First-principles data

Crystal & Space group & Case & Functional & Remark & ²⁹Si HFC Axx (principal value of smallest magnitude) [MHz] & Intermediate-magnitude principal value of the ²⁹Si hyperfine tensor [MHz] & ²⁹Si principal hyperfine coupling constant of largest magnitude [MHz] \\
\hline
zinc-blende Si0.5Ge0.5 & F-43m, no. 216 & substitutional Hg impurity at the Si site (Hg_Si), an ordered alloy, charge 0, spin 1, about C3v symmetry, nucleus: Si with 4 Ge at 2.36 to 2.41 Å, 2.36 Å from the atom with the most spin, mean of 3 alike & HSE06 & the ground state is unsure; the isotropic part lacks core polarization & 2.67 & 4.01 & 4.86 \\